Computed values

At the DFT (r2SCAN) level, Ca2Ga3Ge [Cm] shows an average nearest-neighbor distance at the 10-coordinate Ge site of 3.015 Å.